Calculated properties

Calculations on the reaction RuO4 → RuO3* + O* on bare Ru(10-10) slab (0.92 nm² cell) with r2SCAN+rVV10 (remark: this method missed its lab check on barriers; a bond of the adsorbed molecule is much longer than in the gas; a higher saddle may lie on the way; other bonds change too; r2SCAN+rVV10's magnetism here may be an artefact) yield an activation barrier from the adsorbed state of 0.60 eV.
Calculations on the reaction MoCp2H2 → MoH(C5H5)2* + H* (MoCp2H2 = bis(cyclopentadienyl)dihydridomolybdenum) at a full inhibitor layer of bis(dimethylamino)dimethylsilane (bound by SiMe2(NMe2)2 → SiC4H12N* + C2H6N*; 1.3 per nm²) on bare W(110) slab (1.48 nm² cell, gas at 10 Pa) with transition-state theory on rev-vdW-DF2//r2SCAN+rVV10 (remark: not checked against measurements; from a constrained structure, not a true saddle; the inhibitors move aside, over an unknown barrier; the top may be a constrained point on the way into the layer; with estimated vibrations) yield a log10 of the rate constant from the adsorbed state in s⁻¹ at 250 °C of -6.9.
Calculations on the reaction [C5H7O2]* + HfCpCl3 → Cl* + [C5H7O2]Hf(C5H5)Cl2* (HfCpCl3 = trichloro(cyclopentadienyl)hafnium) at a full inhibitor layer of acetylacetone (enol) (bound by Hacac + OH* → C5H7O2* + H2O; 3.3 per nm²), less one molecule per cell, on a-HfO2 (6.7 OH/nm²) (1.19 nm² cell) with ωB97M-V//r2SCAN+rVV10 (remark: not checked against measurements; a higher saddle may lie on the way; an unconfirmed saddle; one patch of a glass that a learned potential made) yield a transition-state energy relative to the separated reactants of 0.34 eV and an activation barrier from the adsorbed state of 0.93 eV.
With optB88-vdW//r2SCAN+rVV10, we obtain for the reaction Mo(CO)6 → Mo(CO)5* + CO* at a full inhibitor layer of aniline (bound by aniline → C6H6N* + ½ H2; 4.5 per nm²) on clean (100)-oriented TiN surface (1.78 nm² cell) (remark: not checked against measurements; from a constrained structure, not a true saddle; the inhibitors move aside, over an unknown barrier) a transition-state energy relative to the separated reactants of 3.83 eV, an activation barrier from the adsorbed state of 4.26 eV and a ΔETS = ETS(with inhibitor) − ETS(without inhibitor), best site on each surface of 4.65 eV.
With transition-state theory on HSE06-D3(BJ)//r2SCAN+rVV10, we obtain for the reaction C2H3O2* + N2H4 → AcOH + NHNH2* at a full inhibitor layer of acetic acid (bound by AcOH + OH* → C2H3O2* + H2O; 0.7 per nm²) on methylated amorphous SiO2 (a model of SiOCH), with 2.8 Si-CH3 and 1.4 OH per nm² (1.45 nm² cell, gas at 10 Pa) (remark: r2SCAN+rVV10 missed its lab check on layers' densities and losses; a higher saddle may lie on the way; one patch of a glass that a learned potential made; the slab may have a lower form) a log10 of the net rate per site in s⁻¹ at 150 °C, ignoring competing reactions of -3.7, a log10 of the net rate per site in s⁻¹ at 250 °C, ignoring competing reactions of -3.1, a log10 of the net rate per site in s⁻¹ at 350 °C, ignoring competing reactions of -2.6 and a log10 of the net rate per site in s⁻¹ at 450 °C, ignoring competing reactions of -2.2.
With transition-state theory on r2SCAN+rVV10, we obtain for HfCl4 adsorbed on a full inhibitor layer of isopropanol (bound by iPrOH → C3H7O* + ½ H2; 3.4 per nm²) on bare Cu(111) slab (1.48 nm² cell) (remark: not checked against measurements; the adsorbed precursor has a lower state, perhaps behind a barrier; with estimated vibrations) a log10 of the rate constant for non-dissociative desorption in s⁻¹ at 150 °C of 12.5.